Nb2RhS6 in C2/m; r2SCAN+rVV10; ε′(633 nm) 11; absorptive part ε_2 of the complex permittivity for 633 nm light 8.1
orthorhombic Pd4Se in No. 43; r²SCAN; Bader partial charge averaged over Pd sites 0.01 e; Bader partial charge averaged over Se sites -0.04 e
rhombohedral Sc4Rh2PtGa in No. 166; r²SCAN; reflectance at 450 nm 30 %; reflectance at 550 nm 33 %; reflectance at 633 nm 50 %; reflectance at 650 nm 53 %
monoclinic Sr3Pt2Ga4 in No. 12; r²SCAN; plasma frequency ω_p 3.53 eV; square root of the mean-square Fermi velocity 4.74 ×10⁵ m/s; product of electrical resistivity ρ and carrier mean free path λ 20.6 ×10⁻¹⁶ Ω m²; minimum plasma frequency 2.12 eV; largest principal plasma frequency 4.78 eV; ρλ product along the best axis 11.7 ×10⁻¹⁶ Ω m²
monoclinic CaYAgTe3 in No. 12; r2SCAN+rVV10 shifted to the HSE06 gap; refractive index at 589 nm in a direction 36° from the a axis 3.34; refractive index for 589 nm light polarised parallel to the b-axis 3.47; 589 nm refractive index for polarization 48° off the c-axis 3.58
FeRhSi in P4/nmm; r²SCAN; imaginary part of the interband dielectric function at 3 eV 15; imaginary part of the interband dielectric function at 5 eV 8.1
tetragonal MnNi2Cu in No. 119; r²SCAN; resistivity × MFP, worst axis 15.4 ×10⁻¹⁶ Ω m²; charge-current spin polarization P_j 12 %
monoclinic ordered Zr0.5Ti0.5Te2 in No. 12; r2SCAN+rVV10; resistivity × MFP, worst axis 88.1 ×10⁻¹⁶ Ω m²
Cs6YS4 in P63mc; r2SCAN+rVV10; Bader partial charge averaged over Cs sites 0.69 e; Bader partial charge averaged over Y sites 1.88 e; Bader partial charge averaged over S sites -1.47 e
orthorhombic Ti2VPt5 in No. 72; r²SCAN; average Bader volume of Ti 9.0 Å³; average Bader volume of V 9.5 Å³; average Bader volume of Pt 18.7 Å³
orthorhombic Zr3Pd4Ge4 in No. 71; r²SCAN; resistivity × MFP, worst axis 108 ×10⁻¹⁶ Ω m²
orthorhombic Mg2PdPt5 in No. 55; r²SCAN; electric field gradient V_zz at Mg 0.10 ×10²¹ V/m²; asymmetry parameter η of the Mg EFG tensor 0.62; size of the Mg NMR quadrupolar coupling C_Q 0.499 MHz; highest-frequency Mg NQR line 0.141 MHz; electric field gradient V_zz at Pd -3.81 ×10²¹ V/m²; asymmetry parameter η of the Pd EFG tensor 0.16
monoclinic BaZnAs2O7 in No. 14; r²SCAN; m_e* (DOS) 0.45 m_0; conduction-band effective DOS at 300 K 7.6e+18 cm^-3; E_CB2 − E_CB1 0.77 eV; effective hole mass 12 m_0; density of states effective mass of holes 11 m_0; effective DOS N_v (T = 300 K) 9.1e+20 cm^-3
o-Zr3N4; r2SCAN + SOC; spin splitting of the valence band 0.00 meV; valence-band spin-splitting strength α_v 0.00 eV Å; spin-orbit-induced spin splitting in the conduction band 0.00 meV; SOC-induced spin-splitting parameter α (conduction band) 0.00 eV Å
C4H10BrNO in P21/c; r2SCAN+rVV10; size of the N NMR quadrupolar coupling C_Q 0.980 MHz; highest-frequency N NQR line 0.960 MHz; electric field gradient V_zz at Br 5.74 ×10²¹ V/m²; asymmetry parameter η of the Br EFG tensor 0.57; size of the Br NMR quadrupolar coupling C_Q 42.9 MHz; highest-frequency Br NQR line 22.6 MHz
tetragonal ScNiPt4Ga2 in No. 123; r²SCAN; calculated band-gap energy 0.00 eV
CsSb(PO4)2 in R-3; HSE06; calculated minimum direct band gap 5.38 eV; calculated band gap in the presence of spin-orbit coupling 5.23 eV; calculated SOC-corrected minimum direct gap 5.38 eV
tetragonal Sc3RhGa12 in No. 123; r²SCAN; electric field gradient V_zz at Rh 1.52 ×10²¹ V/m²; asymmetry parameter η of the Rh EFG tensor 0.00
orthorhombic Li4PdCd in No. 63; r²SCAN; CIE 1976 lightness 89; CIELAB a* (+ red, − green) 1; b* (CIELAB color) 13; metric chroma C*_ab 13
orthorhombic C13H14Cl2CoN2 in No. 44; r2SCAN+rVV10; effective electron mass in the b direction 11 m_0
trigonal Cu3Bi in No. 164; r2SCAN+rVV10; width of the photon-energy range with hyperbolic dispersion 0.00 eV; interband ε_2 averaged over 800–2500 nm 35
Ti4IrAu in P4/mmm; r²SCAN; bulk elastic modulus 165 GPa
monoclinic Cs(BF4)2 in No. 12; r2SCAN + SOC; magnetocrystalline anisotropy K 0.0069 MJ/m³; MCA energy 0.0039 meV per magnetic atom; spin magnetization 0.06 T
rhombohedral Bi4Po3S3 in No. 160; r2SCAN+rVV10; E_f -0.30 eV per atom